a vacuum-separated Hf0.5Zr0.5O2 (-111) slab containing 3 cation layers and constructed from the monoclinic structure (space group P21/c) (Hf and Zr in alternate planes, with 4 × (O replaced by 2 F) on each face per 44 Å² cell) was studied in one-shot HSE06 on r2SCAN+rVV10 orbitals and geometries (remark: this method missed its lab check; the k-mesh can miss a band edge), where its ionisation energy (from the bulk band edge, face with the higher vacuum level) equals 10.32 eV and its ionisation energy (from the bulk band edge, face with the lower vacuum level) equals 10.28 eV.

Within r2SCAN on HSE06 geometries, Mg on B's site next to Mg on B's site in h-BN (P63/mmc) (at the measured lattice, charge -1, spin 1/2, about C1 symmetry) (remark: this charge is never the stable one) is found to have a net spin on all the B atoms of 0.01 electrons, a net spin on all the Mg atoms of 0.01 electrons and a net spin on all the N atoms of 0.98 electrons.